gaseous Mn(OH)(Me-amd)⁻ (quintet, anion of: (N,N'-dimethylacetamidinato)(hydroxo)manganese) was studied in ωB97X-D3(BJ), where its Mn-O distance equals 1.889 Å, its shortest Mn-N distance (center to ligand) equals 2.063 Å, its longest Mn-N distance (center to ligand) equals 2.425 Å, its N-Mn-N angle equals 59 degrees, its smallest N-Mn-O angle equals 117 degrees and its largest N-Mn-O angle equals 176 degrees.